At the r2SCAN+D3(BJ) level, monoclinic ordered Al2Se1.5S1.5 in Cm shows a theoretical energy band gap of 1.93 eV. According to DFT-HSE06, tetragonal Hf2CN in I41/amd (remark: doubtful: it includes the strain energy of another functional's geometry) has an E_form of -1.50 eV per atom. At the DFT-HSE06 level, tetragonal ordered In2.5Ga0.5S4 in I-4 (uniaxially strained by +1% along [110]) shows a N(E) within ~0.4 eV of EF of 0.226 states/eV per atom, an elastic strain energy of 0.520 meV/atom and a σ_uniaxial (tensile > 0) of 0.659 GPa. According to DFT-HSE06, tetragonal TaRuRh2 in P4/mmm (remark: without LO-TO splitting) has a highest phonon wavenumber at q = 0 (without LO–TO splitting) of 230 1/cm.